First-principles data

## indium phosphide (space group No. 216), Ti on In's site at the intrinsic stacking fault on (111), charge +1, relative to its site in the bulk on the polar fault's lower-energy side
PBEsol on rescaled r2SCAN geometries (VASP) results
remark: not checked against measurements; uncertain by about 0.005 eV from the potential step across the fault
relative energy of the site with local hexagonal stacking 0.4 Å from the fault midplane on the cation-face side: -0.036 eV
site energy at 3.0 Å from the fault center toward the anion face (hexagonal stacking): -0.020 eV

## Si-doped polar orthorhombic ZrO2 (Pca2₁) with Si on 6.25% of cation sites, (111) film at 0% biaxial strain, one quasi-random Zr30Si2O64 cell
r2SCAN+rVV10 results
mass density ρ: 5.863 g cm⁻³
effective polar phonon frequency: 293 cm⁻¹

## amorphous In-Ga-Zn-O (In:Ga:Zn = 10:1:1), O atom (bonded to 4 In at 2.10 to 2.43 Å), defect-free, quenched sample 3
LAK on r2SCAN geometries results
remark: such values missed their lab check; a learned potential made the glass; the sign means little, as η is near 1
¹⁷O QCC (C_Q): -2.47 MHz

## K2SrIn7 (space group Cmcm), r2SCAN structure, axes a < b < c
LAK + Boltzmann transport with a constant mean free path results
remark: not checked against measurements
transverse Lorentz-force magnetoresistance Δρ/ρ (mean over three axes, B × MFP = 100 T nm): 3.6 %
transverse Lorentz-force magnetoresistance Δρ/ρ (mean over three axes, B × MFP = 1000 T nm): 51 %
orbital Δρ∥/ρ0 averaged over three axes at Bℓ = 100 T·nm: 1.6 %
orbital Δρ∥/ρ0 averaged over three axes at Bℓ = 1000 T·nm: 15 %

## native cobalt oxide, modelled as wurtzite CoO(0001) with 5.7 bridging OH/nm², reaction Ru(EtCp)2 → C14H17Ru* + H* (by C-H scission; Ru(EtCp)2 = bis(ethylcyclopentadienyl)ruthenium) at a full inhibitor layer of acetic acid (bound by AcOH + OH* → C2H3O2* + H2O; 5.7 per nm²), 1.40 nm² cell, gas at 10 Pa
transition-state theory on HSE06-D3(BJ)//r2SCAN+rVV10 results
remark: not checked against measurements; a higher saddle may lie on the way; the product can fall back, so it assumes a further step that takes 1 s; with estimated vibrations
base-10 logarithm of the per-site net rate in s⁻¹ at 150 °C, assuming no competing reactions: -40.0
base-10 logarithm of the per-site net rate in s⁻¹ at 250 °C, assuming no competing reactions: -35.1
base-10 logarithm of the per-site net rate in s⁻¹ at 350 °C, assuming no competing reactions: -31.8

## splitting of chemisorbed CH3CH into adsorbed CH2CH and a hydrogen adatom on Si-terminated NiSi2(111)
r2SCAN+rVV10//rev-vdW-DF2 results
remark: the same calculation in rev-vdW-DF2 missed its lab check
activation energy from the adsorbed reactant: 0.59 eV

## amorphous In-Ga-Zn oxide (In:Ga:Zn = 2:1:1), O atom (bonded to 1 In, 1 Ga and 1 Zn; 2.89 Å from the defect) at an O vacancy holding one H (charge -1; as H on metal; the missing O was bonded to 4 In; nearest metals In at 1.9 Å, In at 2.4 Å, In at 2.7 Å, In at 2.9 Å and In at 3.5 Å)
DFT-r2SCAN results
remark: not checked against measurements; a learned potential made the glass; it may ionize in a larger cell; metals trap two of the electrons, and in HSE06 such forms are almost never as stable as charge +1; without the cell's charged background, about 0.2 eV higher per unit of positive charge; with the core hole its sign may differ
initial-state O 1s core-level shift (CLS) from the mean O binding energy in the defect-free film: -0.06 eV
O 1s binding energy shift in the initial-state approximation, relative to the same atom without the defect: 0.18 eV

## amorphous SiO2 with 4.1×10¹⁴ OH/cm², reaction [C2H3O2]* + HfCl4 → Cl* + [C2H3O2]HfCl3 at a full inhibitor layer of acetic acid (bound by AcOH + OH* → C2H3O2* + H2O; 3.4 per nm²), less one molecule per cell,, 1.45 nm² cell, gas at 10 Pa
transition-state theory on rev-vdW-DF2//r2SCAN+rVV10 results
remark: not checked against measurements; one patch of a glass that a learned potential made; the slab has a lower form; with estimated vibrations
base-10 logarithm of the per-site net rate in s⁻¹ at 150 °C, assuming no competing reactions: -5.4
base-10 logarithm of the per-site net rate in s⁻¹ at 250 °C, assuming no competing reactions: -4.5
base-10 logarithm of the per-site net rate in s⁻¹ at 350 °C, assuming no competing reactions: -3.9

## gaseous InCp, name: (cyclopentadienyl)indium
ωB97M-V//ωB97X-D3(BJ) results
carbon 2p content of the orbital vacated by vertical electron removal: 91 %
indium 5p content of the orbital vacated by vertical electron removal: 6 %
RMS radius of the orbital vacated by vertical ionization: 1.8 angstrom

## gas-phase dissociative ionization e⁻ + Nb(NEt2)3 → Nb(NEt2)2⁺ (rearranged) + NEt2 + 2 e⁻
ωB97M-V//ωB97X-D3(BJ) results
remark: not checked against measurements
thermodynamic threshold energy at 0 K: 8.78 eV

## a free-standing (010) film of 4 cation layers cut from polar orthorhombic (Pca21) Hf0.5Zr0.5O2, polar axis c, Hf and Zr in alternate planes, bare
one-shot HSE06 on r2SCAN+rVV10 orbitals and geometries results
remark: not checked against measurements; the k-mesh can miss a band edge
VBM depth below the mean vacuum level of the two faces: 8.15 eV
depth of the conduction band minimum below the vacuum level, averaged over both faces: 2.81 eV
calculated bandgap energy (counting any surface states): 5.34 eV

## 4H-silicon carbide (space group No. 186), substitutional Ca impurity at the C site, 4H polytype, hexagonal (h) C site, charge -1, 1 unpaired electron, Ca relaxed off the site, no free-carrier scattering, averaged over directions
r2SCAN + T-matrix and Boltzmann transport results
remark: this method missed its lab check on dopants that give free carriers; the defect's scattering is probably a little low; leaves out scattering by the defect's spin or reorientation; rough, as an atom is too loosely held to be harmonic; its structure depends on the supercell's size
lattice heat conductivity for 1 × 10¹⁷ defects per cubic centimetre at 300 K: 427 W m⁻¹ K⁻¹
lattice thermal conductivity (LTC) with 1 × 10^18 defects/cm^3 at T = 300 K: 411 W m⁻¹ K⁻¹
phononic thermal conductivity at 300 K with 1 × 10¹⁹ defects per cubic centimetre: 315 W m⁻¹ K⁻¹
lattice thermal conductivity at 300 K for a defect concentration of 1 × 10²⁰ cm⁻³: 145 W m⁻¹ K⁻¹

## an O dangling bond (backed by two Al) with added H near the interface of amorphous Al2O3 on monolayer MoS2, 1.2 Å into the amorphous Al2O3 from interface 1
r2SCAN+rVV10 results
remark: one site in one model; this method missed its lab check
d(O-H), q = 0: 1.020 angstrom
oxygen–hydrogen harmonic stretching wavenumber, charge state 0: 2703 cm⁻¹
O-D stretch frequency in the harmonic approximation, charge state 0: 1968 cm⁻¹
O-D local vibrational mode (LVM) frequency with anharmonic correction, charge state 0: 1694 cm⁻¹

## one Ti atom on a free-standing pristine MoS2 monolayer with the trigonal prismatic 1H structure
RPBE on r2SCAN+rVV10 geometries results
remark: the same calculation in r2SCAN+rVV10 missed its lab check; a lower state that displaces an atom of the sheet isn't counted
Eb at the lowest-energy site, relative to the free atom (positive = bound): 2.08 eV

## α-germanium telluride (space group No. 160), interstitial K
DD-RSH-CAM results
remark: the carriers may be the host's own; a lower state may be missing; the guest may have taken a host atom's site; a further charge may be stable; this method missed its lab check
only stable charge state: 1 e

## free pair of neutral silver and tantalum atoms, lowest electronic state found, head-on collision, by centre-of-mass energy
scalar-relativistic r2SCAN results
remark: not checked against measurements; lacks spin-orbit coupling, which matters here
r_min at 1 eV: 2.016 angstrom
r_min at 3 eV: 1.898 angstrom
r_min at 10 eV: 1.689 angstrom
r_min at 30 eV: 1.456 angstrom
r_min at 100 eV: 1.190 angstrom

## abstraction GeH4(g) + H(g) → GeH3(g) + H2(g)
PBE0-D3(BJ)//ωB97X-D3(BJ) results
298 K reaction enthalpy: -70.5 kJ/mol

## InGaZnO4 (space group P2/m), vacancy of Ga next to interstitial H, Ga and Zn ordered in rows, charge -2, atom: O with 1 H at 0.99 Å, 2 Zn at 2.01 Å and 1 Ga at 2.14 Å, 1.0 Å from the defect
DFT-r2SCAN results
O Bader charge q (ground state): -1.32 e
shift in the QTAIM atomic charge of O from its value in the defect-free crystal: -0.02 e

## In-Zn-O in the amorphous phase (In:Zn at. ratio 1:3), Zn atom (bonded to 4 O at 1.90 to 2.11 Å), defect-free, quenched sample 3
r2SCAN with semicore states results
remark: such values missed their lab check; a learned potential made the glass
zinc-67 quadrupolar coupling C_Q: 22.4 MHz

## SnO2 (P42/mnm) doped on the O site at an atomic ratio F/(F + O) = 1.56% (8.6×10²⁰ cm⁻³), periodic array of neutral dopants, at the undoped r2SCAN lattice, no spin-orbit coupling
LAK on r2SCAN geometries results
remark: not checked against measurements
EF − E_CBM of the pure host at equal electron concentration with a homogeneous compensating background charge: 1.076 eV

## CF adsorbed on bare Rh(111), coverage 1.01 per nm², intact
r2SCAN+rVV10 results
Bader charge on the adsorbate (net, positive for electron loss): -0.31 e
adsorbate-induced work function change: 0.10 eV
size of the Hirshfeld-partitioned spin moment on the adsorbed species: 0.00 Bohr magnetons

## bare Co(0001) slab, H2O adsorbed on a full inhibitor layer of bis(dimethylamino)dimethylsilane (bound by SiMe2(NMe2)2 → SiC6H17N2* + ½ H2; 0.7 per nm²), 1.47 nm² cell
transition-state theory on r2SCAN+rVV10 results
remark: this method missed its lab check on layers' densities and losses
Arrhenius activation energy Ea,des for desorption of the intact molecule, T = 250 °C: 0.38 eV
lg(A/s⁻¹) for desorption of the undissociated molecule, T = 250 °C: 15.0
log10 k_des (k_des in s⁻¹) for desorption of the intact molecule at 150 °C: 10.4
log10 k_des (k_des in s⁻¹) for desorption of the intact molecule at 250 °C: 11.3
log10 k_des (k_des in s⁻¹) for desorption of the intact molecule at 350 °C: 11.9
log10 k_des (k_des in s⁻¹) for desorption of the intact molecule at 450 °C: 12.3

## reaction MnH(CO)3(g) + e⁻ → MnH(CO)2⁻(g) + CO(g)
CCSD(T)//ωB97X-D3(BJ) results
remark: not checked against measurements; some of this molecule's thresholds have a large triples correction; a ground state's spin is unsure; spin-contaminated
thermodynamic threshold energy at 0 K: -0.34 eV

## fluorine-passivated silicon (111) surface, reaction H(g) + F* → HF(g) (abstraction by a radical) at a surface Si atom, 1.15 nm² cell
r2SCAN+rVV10 results
remark: not checked against measurements
reaction energy ΔE, separated reactants → separated products: -0.24 eV